Simulation summary

HSE06+D3(BJ) gives Pb substituting for Ge in GeS2 in P42/nmc (1 in 18) a calculated widest band gap in the vicinity of the Fermi level of 1.918 eV and a calculated energy gap between occupied and unoccupied states of 1.918 eV. Experimentally, undoped GeS2 (amorphous) has an optical gap of 3.2 eV (298 K, approximate).

r2SCAN+D3(BJ)+SOC gives NbRuGe in No. 187 an average volume per atom of 15.1 Å^3/atom.

r2SCAN predicts that zinc-blende cadmium telluride in No. 216 has a lattice constant a of 6.558 Å. In experiments on CdTe (F-43m), a = 6.482 Å.

r2SCAN predicts that Al8As3PSb4 in No. 5 has a directionally averaged hole effective mass (harmonic mean) of 0.281 mₑ and an energy relative to the composition-weighted average of Al2AsSb and Al2PSb in their I-42d forms of 1.340 meV atom⁻¹.

r2SCAN gives a neutral Si vacancy (site 1 of 3) in Ca2Rh3AlSi4 in No. 115 (30-atom host supercell, chemical potentials taken from the elemental phases) a ΔEf of 1.55 eV.

PET-MAD-S 1.6 (machine-learned potential) gives Pd2PtGe2 in No. 36 a lowest optical-branch frequency at the BZ center (negative for an imaginary mode) of 40.82 1/cm.

SevenNet-0 (machine-learned potential) gives Ta2Ti4SnPb in No. 5 a bulk modulus B of 124 GPa.

r2SCAN+rVV10 gives the (11-20) surface of Rh4Co in No. 166 (6.6 Å thick film) an electronic density of states near the Fermi level (within about 0.2 eV) of 1.171 states/eV per atom, a spin polarization around the Fermi energy of -7.45 % and a highest spin magnetic moment among all atomic sites of 2.250 μB.

PBEsol predicts that a neutral Ag vacancy in AgBGeO4 in No. 82 (28-atom host supercell, chemical potentials taken from the elemental phases) has a ΔEf of 0.42 eV.

PBEsol predicts that the (100) surface of beta-RbCrCl3 (6.0 Å thick film) (remark: not the ground state) has a conduction band minimum below the vacuum level of 3.00 eV.

SG4 predicts that Ta3AlC in No. 63 (remark: doubtful: it includes the strain energy of another functional's geometry) has an E_form of -0.48 eV atom⁻¹.

rev-vdW-DF2 gives ordered Sn0.375Ge0.625Te in No. 8 an E_form of -0.13 eV atom⁻¹.